r2SCAN predicts that CdCu3O12Ti4 [Im-3] has an E_form of -2.33 eV/atom.

r2SCAN+rVV10 predicts that Ag2BiSbSr [P4/nmm] has an E_form of -0.47 eV/atom.

r2SCAN+U predicts that Li3Al2VO6 [C2/m] has an E_form of -2.83 eV/atom.

r2SCAN+U gives Ca2AgCoF8 [Cmmm] an E_form of -3.00 eV/atom.

r2SCAN predicts that Pt3Rh [Pmmm] has an E_form of -0.02 eV/atom.

r2SCAN predicts that MgMoSc2 [Pmmm] has an E_form of 0.09 eV/atom.

r2SCAN gives B4ScTa [P6/mmm] an E_form of -0.94 eV/atom.

r2SCAN predicts that Ag2SnY [Pmmn] has an E_form of -0.40 eV/atom.

r2SCAN predicts that AlSiW [I4mm] has an E_form of -0.18 eV/atom.

r2SCAN+U+rVV10 gives Cl6CrNiRb [P312] an E_form of -1.48 eV/atom.

r2SCAN gives AlNaOSe [Pmc21] an E_form of -2.03 eV/atom.

r2SCAN predicts that Co2RhPt9 [P4/mmm] has an E_form of -0.10 eV/atom.

r2SCAN gives P2RuSrTi [I-4m2] an E_form of -1.09 eV/atom.

r2SCAN+rVV10 gives Sr4RhCl3 [P2/c] an E_form of -1.65 eV/atom.

r2SCAN predicts that In3Pd [Pnma] has an E_form of -0.33 eV/atom.

r2SCAN+U gives brownmillerite Ca2Co2O5 [Pbcm] an E_form of -2.12 eV/atom.

r2SCAN gives Al2Cu9Y3 [Immm] an E_form of -0.28 eV/atom.

r2SCAN predicts that Ca2Pd2Pt [Immm] has an E_form of -0.79 eV/atom.

r2SCAN gives B2Co5MgY2 [P4/mbm] an E_form of -0.17 eV/atom.

r2SCAN+rVV10 predicts that PuRb2Se3 [C2/m] has an E_form of -1.58 eV/atom.

r2SCAN predicts that ScAu2Zn2 [I4/mmm] has an E_form of -0.49 eV/atom.

r2SCAN gives C2SSc4Se [P-6m2] an E_form of -1.46 eV/atom.

r2SCAN gives Cu3F8Rh [C222] an E_form of -1.65 eV/atom.

r2SCAN+rVV10 gives Cd2H2Mg2O5 [P-3m1] an E_form of -1.86 eV/atom.